Computed values

| compound | space group | system | functional | work function [eV] |
|---|---|---|---|---|
| V<sub>6</sub>Au | - | (10-10) surface slab, parent-cubic {541} orientation, thickness of about 10 Å, with replacement of the outermost vanadium by niobium | HSE06 | 4.10 |
| Au3CuIn | Pmmn | (100) surface, 8.3 Å film | PBEsol | 4.63 |
| HfZrCSb(11-20) slab | P-3m1, No. 164 | 6.8 Å thick | HSE06 | 3.79 |
| TaZn<sub>8</sub>(100) slab | I4/mmm, No. 139 | 8.2 Å thick | HSE06 | 4.11 |
| Cs2BiF6 | Fm-3m | (111) surface, 10.7 Å film | r2SCAN+SOC | 5.55 |
| Ti<sub>6</sub>NO(10-11) slab | P-31c, No. 163 | 8.0 Å thick | PBEsol | 3.27 |
| Au<sub>3</sub>Ag<sub>2</sub>(110) slab | P4/m, No. 83 | 4.5 Å thick | r2SCAN | 4.61 |
| BaPd2Ga | P63/mmc | (10-10) surface, 11.4 Å film | HSE06 | 3.05 |
| Au<sub>2</sub>ZnAl<sub>2</sub>(100) slab | Pmmn, No. 59 | 10.7 Å thick | r2SCAN | 4.65 |
| V9Ir | C2/m | (100) surface, 12.0 Å film | HSE06 | 3.78 |
| Hf<sub>2</sub>NbGe(110) slab | P4/mmm, No. 123 | 4.9 Å thick | r2SCAN | 4.44 |
| Sc6SiSe5 | - | (010) film, about 12 Å thick ({110} on the underlying cubic axes), with Al for the outermost Sc | r2SCAN | 4.57 |